DFT results

| Compound | System | Theory | Remark | Result |
|---|---|---|---|---|
| hydroxylated rutile SnO2(110), with 4.7 terminal OH and 4.7 bridging OH per nm² | reaction O-InCl2* + H2O → O-InCl(OH)* + HCl (co-reactant's ligand exchange; following O-H* + InCl3 → O-InCl2* + HCl; the grafted In is bonded to one O and one OH of the surface), 1.29 nm² cell | r²SCAN+rVV10 | sensitive to the slab's thickness | Bader charge of the reacting In atom at the transition state 1.87 e; Bader charge of the reacting Cl atom at the transition state -0.57 e; Bader charge of the reacting O atom at the transition state -1.26 e; Bader charge of the reacting H atom at the transition state 0.50 e |
| otherwise clean InAs(110) | reaction CH3* + H* → CH4(g) (recombinative desorption) at two top atoms that face each other across a trough (In-CH3 and As-H), 1.57 nm² cell | r²SCAN+rVV10 | - | Bader charge of the reacting In atom at the transition state 0.87 e; Bader charge of the reacting As atom at the transition state -0.64 e; Bader charge of the reacting H atom at the transition state 0.09 e; Bader charge of the reacting C atom at the transition state -0.41 e |
| bare (111)-oriented bixbyite In₂O₃ surface | etch step SOCl2(g) → Cl (on 2 In) + SOCl (on 1 In and 1 O), with the surface's In-O parted (SOCl2 breaking its S-Cl bond), 1.78 nm² slab model | r²SCAN+rVV10 | charges from the smooth valence density | Bader charge of the reacting In atom at the transition state 1.90 e; Bader charge of the reacting O atom at the transition state -1.15 e; Bader charge of the reacting S atom at the transition state 1.75 e; Bader charge of the reacting Cl atom at the transition state -0.47 e |